Computed values

vacancy-compensated Gd-doped Pca2₁ Hf0.25Zr0.75O2, Gd on 6.25% of cation sites and vacancies on 1.56% of O sites, unstressed, a single quasi-random Zr23Hf7Gd2O63 supercell, uniform P reversal in which polar and spacer layers trade places / HSE06 on r2SCAN+rVV10 geometries (remark: not checked against measurements) / polarization switching barrier 36.8 meV per formula unit
polar orthorhombic (Pca21) HfO2 with Y on 12.5% of the cation sites and compensating vacancies on 3.12% of the O sites, (001) film at -2% biaxial strain, one quasi-random Hf28Y4O62 cell, uniform polarization reversal with the polar and spacer layers swapping roles / r2SCAN+rVV10 (remark: not checked against measurements; includes an atom's hop to another site) / polarization switching barrier 53.2 meV per formula unit / energy difference between the reversed and initial states at fixed dopant positions 40.9 meV per formula unit / spontaneous polarization P_s (half the switched charge along c) 46.4 μC/cm2
polar orthorhombic (Pca21) ZrO2, (101) film at +1% biaxial strain, uniform polarization reversal with the polar and spacer layers swapping roles / r2SCAN+rVV10 (remark: not checked against measurements; another path to the same state is lower) / polarization switching barrier 86.9 meV per formula unit
wurtzite AlN with Zn on 16.7% of the cation sites and Ti on 16.7% of the cation sites, (0001) film at +3% biaxial strain, one quasi-random Al32Zn8Ti8N48 cell, uniform polarization reversal through the layered hexagonal structure / DFT-LDA (remark: not checked against measurements) / polarization switching barrier 110.1 meV per formula unit / energy difference between the reversed and initial states at fixed dopant positions -2.7 meV per formula unit
hexagonal wurtzite AlN with 2.08% anion-site As doping, stress-free conditions, Al48N47As computational cell, 48 formula units reversing polarization by the lowest-barrier unconstrained path located / DFT-LDA (remark: not checked against measurements) / polarization switching barrier 89.8 meV per formula unit
vacancy-compensated In-doped Pca2₁ ZrO2, In on 6.25% of cation sites and vacancies on 1.56% of O sites, film orientation (111), biaxial strain 0%, one Zr30In2O63 SQS, switching path: uniform, via tetragonal / DFT-LDA (remark: not checked against measurements) / polarization switching barrier 25.8 meV per formula unit / energy difference between the reversed and initial states at fixed dopant positions 1.2 meV per formula unit / spontaneous polarization P_s (half the switched charge along c) 52.0 μC/cm2
Al-substituted wurtzite Zn0.67Mg0.33O (cation-site fraction 4.17%) with compensating cation vacancies (cation-site fraction 2.08%), zero pressure, single Zn29Mg16Al2O48 SQS realization, lowest switching path found with all atoms free to move independently, 48 f.u. / r2SCAN+rVV10 (remark: not checked against measurements) / polarization switching barrier 34.4 meV per formula unit
polar orthorhombic (Pca21) ZrO2 with La on 6.25% of the cation sites and compensating vacancies on 1.56% of the O sites, (111) film at 0% biaxial strain, one quasi-random Zr30La2O63 cell, lowest unconstrained path found for polarization reversal in 32 formula units / r2SCAN+rVV10 (remark: not checked against measurements) / polarization switching barrier 29.5 meV per formula unit
polar Pca2₁ phase of Hf0.5Zr0.5O2 with 3.12 cat.% Mg and 6.25 cat.% Ta, fully relaxed, one Zr15Hf14Ta2MgO64 SQS, uniform switching through the tetragonal P4_2/nmc structure / DFT (PBEsol) (remark: not checked against measurements) / polarization switching barrier 60.0 meV per formula unit / energy difference between the reversed and initial states at fixed dopant positions -1.2 meV per formula unit / spontaneous polarization P_s (half the switched charge along c) 54.3 μC/cm2
polar Pca2₁ phase of HfO2 with 3.12 cat.% Mg and 6.25 cat.% Ta, fully relaxed, one Hf29Ta2MgO64 SQS, uniform shift-across (SA) switching path through Pbcm, O passing through the cation planes / r2SCAN meta-GGA (remark: not checked against measurements) / polarization switching barrier 176.3 meV per formula unit / energy difference between the reversed and initial states at fixed dopant positions -1.4 meV per formula unit / spontaneous polarization P_s (half the switched charge along c) 70.1 μC/cm2
wurtzite-structure AlN containing 8.33 at.% zinc and 8.33 at.% zirconium relative to total cations, (0001) film biaxially strained by 0%, one Al40Zn4Zr4N48 SQS, P reversal in 48 f.u., lowest path found, path unconstrained / r2SCAN meta-GGA (remark: not checked against measurements) / polarization switching barrier 83.5 meV per formula unit
cation-substituted wurtzite AlN with 25 Mg and 25 Hf atoms per 100 cation sites and the dopants filling whole columns normal to the basal plane, stress-free conditions, Al24Mg12Hf12N48 computational cell, 48 formula units reversing polarization by the lowest-barrier unconstrained path located / r2SCAN meta-GGA (remark: not checked against measurements) / polarization switching barrier 49.7 meV per formula unit